Sr2S (P4/nmm) by r²SCAN+rVV10 => principal EFG component V_zz at the S site -0.38 ×10²¹ V/m², (V_xx − V_yy)/V_zz at the S site 0.00, S NQCC (absolute value) 0.641 MHz, highest S NQR frequency 0.321 MHz
In3IrNi2Y3 (P-62m, no. 189) by DFT-r2SCAN => average atomic basin volume of yttrium from Bader analysis 16.1 Å^3, average atomic basin volume of nickel from Bader analysis 22.6 Å^3, average atomic basin volume of iridium from Bader analysis 25.1 Å^3, average atomic basin volume of indium from Bader analysis 22.5 Å^3
Dy2SmNa3S6 (C2/m, no. 12) by DFT-r2SCAN => energy separation between the two highest valence bands 0.00 eV
LaCN2F (Cmcm, no. 63) by DFT-r2SCAN => DOS effective mass m_d* of the conduction band 0.96 m_e, CB effective density of states at 300 K 2.4e+19 cm^-3, energy separation between the two lowest conduction bands 0.72 eV, m_h* 0.89 m_e, hole DOS effective mass 1.0 m_e, effective density of states in the valence band at 300 K 2.6e+19 cm^-3
ZnZr4Sb (P4/mcc, no. 124) by DFT-r2SCAN => ε_2^inter(0.5 eV) 63, ε_2^inter(0.75 eV) 51, ε_2^inter(1 eV) 36, ε_2^inter(1.25 eV) 23, ε_2^inter(1.5 eV) 23, ε_2^inter(2 eV) 21
Hf6As2S (C2/m, no. 12) by DFT-r2SCAN => principal EFG component V_zz at the As site -5.11 ×10²¹ V/m², (V_xx − V_yy)/V_zz at the As site 0.23, As NQCC (absolute value) 38.4 MHz, highest As NQR frequency 19.4 MHz, principal EFG component V_zz at the S site 1.35 ×10²¹ V/m², (V_xx − V_yy)/V_zz at the S site 0.80
CoCa3N3 (Cmcm, no. 63) by DFT-r2SCAN => V/N 15.0 A^3/atom
CoTaB2 (Pnma, no. 62) by DFT-r2SCAN => V/N 9.4 A^3/atom